Simulation summary

1. rucklidgeite (PbBi<sub>2</sub>Te<sub>4</sub>): optB86b-vdW E<sub>form</sub> -0.3 eV per atom [observed: formation enthalpy -168.5 kJ/mol, or -0.2495 eV/atom (298 K)]